First-principles data

Al1 Cl6 Rb2 Tl1 (P4/mmm, tetragonal)
functional: rev-vdW-DF2
theoretical band gap E_g: 0.00 eV

In2 Se1 Te1 (P3m1, trigonal)
functional: PBEsol+D3
remark: doubtful: the gap is so narrow that the bands may be crossed or inverted
theoretical band gap E_g: 0.08 eV

C4H9N (P21/c, monoclinic), shear strain of +2.25% between the [100] and [010] directions
functional: MVS
remark: doubtful: the cell may not be fully relaxed
theoretical band gap E_g: 4.80 eV

Al2 F3 (C2/m, monoclinic), at the lattice parameters of In2F3
functional: r2SCAN-L
theoretical band gap E_g: 0.34 eV